Simulation summary

Within PBEsol, In2PAs (P3m1, #156) (remark: without LO-TO splitting) is found to have a highest optical phonon frequency at Γ of 320 1/cm.
Within PET-OMat-S (machine-learned potential), NiPdZn2As2 (P-4m2, #115) (+1.5% [100] uniaxial strain) (remark: without LO-TO splitting) is found to have a highest optical phonon frequency at Γ of 216 1/cm.